DFT results

formula; symmetry; case; functional; remark; result
cubic indium oxide; -; Feᵢ center, defect charge +2, spin magnetic moment 4 μB; HSE; "rough, as an atom is too loosely held to be harmonic; rough, as it relaxed to another structure than r2SCAN's; that move may be an artifact of one k-point"; "stretching force constant between Fe and O (the 3 nearest O) 3.4 eV/Å²; stretching force constant between Fe and O (the 4th to 6th nearest O) -0.9 eV/Å²; stretching force constant between Fe and In (the nearest In) 7.8 eV/Å²"
beta-gallium oxide; C2/m, no. 12; Fe(Ga) center, octahedral Ga site, charge +2, 3 unpaired electrons; GGA-PBEsol; sensitive to a small gap between the defect's levels; "stretching force constant between Fe and O (the 2 nearest O) 9.3 eV/Å²; stretching force constant between Fe and O (the 3rd nearest O) 7.5 eV/Å²; stretching force constant between Fe and O (the 4th nearest O) 5.0 eV/Å²; stretching force constant between Fe and O (the 5th to 6th nearest O) 2.7 eV/Å²"